First-principles data

Q: What does rev-vdW-DF2//r²SCAN+rVV10 give for the etch step NF3(g) → F (on 1 Ni) + NF2 (on 1 Ni) (NF3 breaking its N-F bond) on bare NiO(100) (1.38 nm² cell) (remark: not checked against measurements; a spin crossing wasn't calculated; no Hubbard U)?
A: The forward activation barrier starting from the adsorbed reactant is 0.04 eV, the transition-state energy vs. reactants at infinite separation is -0.37 eV, the E_b,rev is 1.44 eV and the maximum energy climb along the reaction path, from any state to a later one is 0.04 eV.

Task: estimate the r2SCAN meta-GGA result for NbN (Fm-3m) (strained along the (111) plane normal, no lateral cell relaxation) (remark: in r2SCAN the structure is unstable, or nearly so, even before it's strained).
Answer: deformation energy ΔE at 18% strain in tension 340.1 meV atom⁻¹, deformation energy ΔE at 21% strain in tension 441.9 meV atom⁻¹, deformation energy ΔE at 24% strain in tension 554.6 meV atom⁻¹, deformation energy ΔE at 27% strain in tension 678.1 meV atom⁻¹, deformation energy ΔE at 30% strain in tension 811.7 meV atom⁻¹ and deformation energy ΔE at 33% strain in tension 954.6 meV atom⁻¹

Q: What does r²SCAN+rVV10 give for initially bare ZrN(100) after replacing 9.5 N per nm² with O (0.84 nm² supercell) (remark: from a provisional projection)?
A: The initial-state average ICOHP of the back bonds to N left unbroken, for surface Zr that gains 3 added O neighbors is -4.11 eV and the post-modification mean ICOHP of surviving back bonds to N at surface Zr bonded to 3 added O is -2.99 eV.

Task: estimate the r²SCAN+rVV10 result for the reaction O-AlEt2* + OH → O-AlEt(OH)* + Et (ligand's substitution by a radical; following O-H* + AlEt3 → O-AlEt2* + C2H6; the grafted Al is bonded to one O and one OH of the surface) on α-cristobalite SiO2(101) with 4.9 single Si-OH groups per nm² (1.63 nm² supercell) (remark: not checked against measurements).
Answer: E(separated products) − E(separated reactants) -2.55 eV, overall reaction energy at the best site found, separated reactants to separated products -2.77 eV, E(adsorbed products) − E(separated reactants), before desorption -2.87 eV and energy of desorption of the gaseous product 0.32 eV